Q: What does RPBE ΔSCF on r2SCAN+rVV10 geometries give for a Cl atom (bonded to 2 Ir of the surface) of reacted SiMe2Cl2 (split into C2H6ClSi (on Ir and O) and Cl (on Ir)) on Ir(111)-(2×2)-O (θ = 1/4, fcc sites) (adsorbed at a surface density of 0.98 × 10¹⁴ per cm²) (remark: its lab check passed, but had no case like this; other products may be lower)?
A: The Cl 2p3/2 core-level binding energy (CLBE, Fermi-level reference, aligned to one measured peak) is 198.24 eV.

Q: What does r2SCAN ΔSCF on r2SCAN+rVV10 geometries give for a Cl atom (in Cl3Ti; bonded to Ti, and to Al of the surface; Cl-Ti 2.49 Å, Cl-surface Al 2.27 Å) of the adsorbed product of the step TiCl4 → TiCl3* + Cl* on bare AlN(10-10) (coverage 1.08 per nm²) (remark: its lab check passed, but had no case like this; the product may have lower forms)?
A: The BE(Cl 2p3/2) relative to E_vac of the surface prior to adsorption (single-line experimental calibration) is 204.93 eV.

Task: estimate the RPBE ΔSCF on r2SCAN+rVV10 geometries result for a Cl atom (bonded to Al, and to Mo of the surface) of intact adsorbed AlMeCl2 on adsorbate-free Mo(110) (adsorbed at a surface density of 0.89 × 10¹⁴ per cm²) (remark: its lab check passed, but had no case like this; at best metastable, as a reacted form is lower).
Answer: Cl 2p3/2 core-level binding energy (CLBE, Fermi-level reference, aligned to one measured peak) 198.95 eV

Q: What does HSE06 ΔSCF on r2SCAN+rVV10 geometries give for a Cl atom (bonded to Ga of the surface) of the adsorbed product of the step TiCl4 → TiCl3* + Cl* on clean GaAs(110) surface (adsorbed at a surface density of 0.74 × 10¹⁴ per cm²) (remark: its lab check passed, but had no case like this; the product may have lower forms)?
A: The BE(Cl 2p3/2) relative to E_vac of the surface prior to adsorption (single-line experimental calibration) is 202.81 eV.